Calculated properties

IrNiCu in I4mm, at a pressure of 7.5 GPa
functional: DFT-PBEsol
softest optical mode frequency at q = 0 (negative if unstable): 153.0 cm⁻¹

CaC2N2Se2 in C2/c, under uniaxial strain of +3.6% in the [010] direction
functional: PET-OMat-S (machine-learned potential)
softest optical mode frequency at q = 0 (negative if unstable): -27.25 cm⁻¹

LaCu2BiO2Se2 in P4mm
functional: DFT-HSE06
softest optical mode frequency at q = 0 (negative if unstable): 40.18 cm⁻¹

ordered MgSe0.5Te0.5 in R3m
functional: DFT-r2SCAN
softest optical mode frequency at q = 0 (negative if unstable): 50.13 cm⁻¹
average κL at 300 K: 13.75 W m⁻¹ K⁻¹
in-plane (⊥ c) lattice thermal conductivity at 300 K: 14.83 W m⁻¹ K⁻¹
κL,c(300 K): 11.58 W m⁻¹ K⁻¹
isotropic average of the lattice thermal conductivity tensor at 300 K in the absence of isotopic disorder: 14.61 W m⁻¹ K⁻¹

MnAu5 in Cmmm
functional: DFT-r2SCAN
softest optical mode frequency at q = 0 (negative if unstable): 56.38 cm⁻¹

V2Pd in P4/nmm
functional: DFT-PBEsol
softest optical mode frequency at q = 0 (negative if unstable): 87.97 cm⁻¹
ab-plane electron-phonon resistivity at 300 K: 16.98 micro-ohm cm
c-axis electron-phonon resistivity at 300 K: 51.22 micro-ohm cm
electron-phonon coupling constant λ: 0.487
electron mean free path at 300 K: 5.353 nm

Ta4W5 in P-3m1
functional: EAM (force field)
softest optical mode frequency at q = 0 (negative if unstable): 88.63 cm⁻¹

BaPb3O4 in I4mm
functional: DFT-r2SCAN
remark: doubtful: it relaxed to a cell whose proportions differ from the given one's by over 8%
softest optical mode frequency at q = 0 (negative if unstable): 59.60 cm⁻¹

HfCuSn in P-6m2
functional: DFT-HSE06
softest optical mode frequency at q = 0 (negative if unstable): 74.32 cm⁻¹

ZnBiTe in Pmn21, same cell size and shape as NiBiTe
functional: DFT-r2SCAN
softest optical mode frequency at q = 0 (negative if unstable): 29.24 cm⁻¹

chalcopyrite ZnSnAs2 in I-42d, at 2 GPa
functional: DFT-r2SCAN
softest optical mode frequency at q = 0 (negative if unstable): 62.87 cm⁻¹

ScZrRuFe in F-43m, -0.75% biaxial strain in the (001) plane
functional: DFT-r2SCAN
softest optical mode frequency at q = 0 (negative if unstable): 190.5 cm⁻¹

Sr2YInAg2Se6 in Cm
functional: DFT-PBEsol
softest optical mode frequency at q = 0 (negative if unstable): 25.42 cm⁻¹

MgAuZn2Se4 in I-42m, +2.4% (001) biaxial strain
functional: HISS
softest optical mode frequency at q = 0 (negative if unstable): -46.56 cm⁻¹

ZrHfS3Te in P3m1, +1% biaxial strain in the (0001) plane
functional: r2SCAN+rVV10
softest optical mode frequency at q = 0 (negative if unstable): 18.58 cm⁻¹

ordered In0.25Ga0.75P0.75As0.25 in Amm2, under uniaxial strain of -0.5% in the [001] direction
functional: GFN1-xTB (tight binding)
softest optical mode frequency at q = 0 (negative if unstable): 49.36 cm⁻¹

Ce2N2S in P-3m1
functional: DFT-PBEsol
softest optical mode frequency at q = 0 (negative if unstable): 122.1 cm⁻¹

Ga3BAsSb2P in Pm
functional: DFT-PBEsol
softest optical mode frequency at q = 0 (negative if unstable): 44.79 cm⁻¹

BTe in P-3m1
functional: rVV10
softest optical mode frequency at q = 0 (negative if unstable): 91.09 cm⁻¹

SnPtS3Se in Cm
functional: r2SCAN+rVV10
softest optical mode frequency at q = 0 (negative if unstable): 93.37 cm⁻¹

Hf2TiPt9 in P-3m1, -1.5% biaxial strain in the (0001) plane
functional: PET-OMAD-S (machine-learned potential)
softest optical mode frequency at q = 0 (negative if unstable): 79.32 cm⁻¹

KBiSeTe in R3m
functional: DFT-r2SCAN
softest optical mode frequency at q = 0 (negative if unstable): 59.42 cm⁻¹
average κL at 300 K: 1.275 W m⁻¹ K⁻¹
in-plane (⊥ c) lattice thermal conductivity at 300 K: 1.443 W m⁻¹ K⁻¹
κL,c(300 K): 0.939 W m⁻¹ K⁻¹
isotropic average of the lattice thermal conductivity tensor at 300 K in the absence of isotopic disorder: 1.279 W m⁻¹ K⁻¹

TlBiS2 (thallium bismuth sulfide) in R3m, same cell size and shape as TlBiSe2
functional: BEEF-vdW
softest optical mode frequency at q = 0 (negative if unstable): 20.26 cm⁻¹

NbCuNi6 in Cmmm, -3% biaxial strain in the (001) plane, other dimensions held
functional: PET-OMAD-S (machine-learned potential)
softest optical mode frequency at q = 0 (negative if unstable): 127.3 cm⁻¹

Sc6O in P-31m, uniaxial ε_[0001] = -4.5%, ε⊥ = 0
functional: DFT-HSE06
softest optical mode frequency at q = 0 (negative if unstable): 162.6 cm⁻¹

YCoAl2 in Cmcm, under uniaxial strain of +0.5% in the [100] direction
functional: DFT-r2SCAN
softest optical mode frequency at q = 0 (negative if unstable): 113.6 cm⁻¹

Ta3As in Pm-3n
functional: DFT-r2SCAN
remark: doubtful
softest optical mode frequency at q = 0 (negative if unstable): 82.84 cm⁻¹

Pt2Cu5Ni in I4/mmm, +1% (100) biaxial strain
functional: DFT-PBEsol
softest optical mode frequency at q = 0 (negative if unstable): 62.03 cm⁻¹

Y2In2GaN5 in R-3m, -0.75% (10-10) biaxial strain
functional: DFT-HSE06
softest optical mode frequency at q = 0 (negative if unstable): 46.19 cm⁻¹

In3BAsSb3 in R3m
functional: PET-OMat-S (machine-learned potential)
softest optical mode frequency at q = 0 (negative if unstable): 31.28 cm⁻¹

CsLiNiF6 in P312
functional: DFT-PBEsol
softest optical mode frequency at q = 0 (negative if unstable): 51.03 cm⁻¹

NaGaH in R-3m
functional: DFT-PBEsol
remark: doubtful
softest optical mode frequency at q = 0 (negative if unstable): 125.4 cm⁻¹